First-principles data

Compound & Space group & System & Method & Remark & Result \\
\hline
Pt-Al compound Pt$_2$Al$_3$ & P-3m1 & - & rev-vdW-DF2 & - & nearest-neighbor Al-Al distance 2.883 Å; minimum Al-Pt distance 2.505 Å; nearest-neighbor Pt-Pt distance 3.004 Å \\
amorphous InGaZnO_x (In/Ga/Zn molar ratio 2/1/1) & - & O atom (neighbours Ga at 1.86 Å (which has 4 O), Zn at 2.04 Å (5 O), In at 2.18 Å (6 O), In at 2.46 Å (6 O)), defect-free, quenched sample 7 & r2SCAN meta-GGA & not checked against measurements; a learned potential made the glass & ΔE$_B$(O 1s, initial state) with respect to the pristine-film O average -0.37 eV \\